Calculated properties

r2SCAN meta-GGA run on copper indium aluminum selenide Cu2InAlSe4 (No. 82) finished: mean force-constant self-term for Cu = 58 N/m, mean force-constant self-term for In = 138 N/m, mean force-constant self-term for Al = 161 N/m, mean force-constant self-term for Se = 139 N/m
HSE06 + spin-orbit coupling run on tantalum tungsten oxide Ta2W2O11 (No. 166), p-type carriers finished: thermoelectric power at 900 K and a carrier density of 1e+18 cm⁻³ = 859 uV/K, thermoelectric power at 900 K and a carrier density of 1e+19 cm⁻³ = 660 uV/K, thermoelectric power at 900 K and a carrier density of 1e+20 cm⁻³ = 462 uV/K, thermoelectric power at 900 K and a carrier density of 1e+21 cm⁻³ = 262 uV/K
r²SCAN + spin-orbit coupling run on ordered Ga0.875Al0.125Sb (No. 216) (remark: The undoped crystal's own electrons and holes change the coefficient by 10 μV/K or more up to 10¹⁸ per cm³ at 600 K and up to 10¹⁹ at 900 K, and the second set's often at heavier doping and lower temperature too. Those values, of which some even have their sign reversed, hang on the gap, and on giving electrons and holes the same relaxation time. r2SCAN usually makes a gap too narrow. HSE06 gives these bands a gap of 0.76 eV) finished: intrinsic carrier conc. (T = 300 K) = 8.9e+14 cm⁻³, intrinsic carrier conc. (T = 600 K) = 1.8e+17 cm⁻³, intrinsic carrier conc. (T = 900 K) = 1.8e+18 cm⁻³
r2SCAN meta-GGA run on MnFeGe (P-3m1) finished: pressure derivative of the highest mode frequency = 3.4 cm-1/GPa, mode gamma of the highest-energy phonon = 1.08, lowest mode gamma of vibrations at 50 cm-1 or higher = 0.99, modulus of volume elasticity = 87 GPa
r²SCAN + spin-orbit coupling run on NH4VO2(SO4)·3H2O (P21), electrons (remark: The electrons are so heavy that they may hop rather than move in bands, which the calculation assumes) finished: thermoelectric power at 600 K and a carrier density of 1e+18 cm⁻³ = -792 uV/K, thermoelectric power at 600 K and a carrier density of 1e+19 cm⁻³ = -593 uV/K, thermoelectric power at 600 K and a carrier density of 1e+20 cm⁻³ = -394 uV/K, thermoelectric power at 600 K and a carrier density of 1e+21 cm⁻³ = -192 uV/K
r2SCAN meta-GGA run on yttrium bismuth oxide Y3BiO7 (No. 63) finished: calculated VBM–CBM gap = 1.9 eV
r²SCAN+rVV10 run on potassium sodium gallium arsenide K2NaGaAs2 (No. 72) finished: F_vib(50 K) = 24 meV atom⁻¹, F_vib(100 K) = 19 meV atom⁻¹, F_vib(200 K) = -4 meV atom⁻¹, F_vib(298 K) = -38 meV atom⁻¹, F_vib(600 K) = -187 meV atom⁻¹, F_vib(1000 K) = -445 meV atom⁻¹
HSE06 hybrid DFT run on A-type Pr2O3 (P-3m1) finished: electronic dielectric constant = 4.17, optical index n = 2.04, Δn = 0.034, sub-bandgap reflectance = 0.117, high-frequency polarizability α_∞ = 9.80 Å³ per formula unit
r2SCAN meta-GGA run on zinc chromium iridium oxide ZnCrIrO6 (No. 102) finished: mean force-constant self-term for Zn = 150 N/m, mean force-constant self-term for Cr = 274 N/m, mean force-constant self-term for Ir = 706 N/m, mean force-constant self-term for O = 216 N/m
r²SCAN + spin-orbit coupling run on RhSbP (No. 14), conduction-band electrons (remark: The undoped crystal's own electrons and holes change the coefficient by 10 μV/K or more up to 10¹⁹ per cm³ at 600 K and up to 10²⁰ at 900 K, and the second set's often at heavier doping and lower temperature too. Those values, of which some even have their sign reversed, hang on the gap, and on giving electrons and holes the same relaxation time. r2SCAN usually makes a gap too narrow. HSE06 gives these bands a gap of 0.71 eV) finished: thermoelectric power at 300 K and a carrier density of 1e+18 cm⁻³ = -571 uV/K, thermoelectric power at 300 K and a carrier density of 1e+19 cm⁻³ = -375 uV/K, thermoelectric power at 300 K and a carrier density of 1e+20 cm⁻³ = -198 uV/K, thermoelectric power at 300 K and a carrier density of 1e+21 cm⁻³ = -88 uV/K
r2SCAN meta-GGA run on Co21Ge2B6 (Fm-3m) finished: single-axis rms displacement u_rms (Co, 298 K) = 0.067 Å, single-axis rms displacement u_rms (Ge, 298 K) = 0.090 Å, single-axis rms displacement u_rms (B, 298 K) = 0.072 Å
r²SCAN+rVV10 run on PrTeCl (No. 129) (remark: 4f levels left out) finished: calculated direct band gap = 0.73 eV, calculated E_g^SOC = 0.43 eV, calculated spin-orbit-corrected direct band-gap energy = 0.43 eV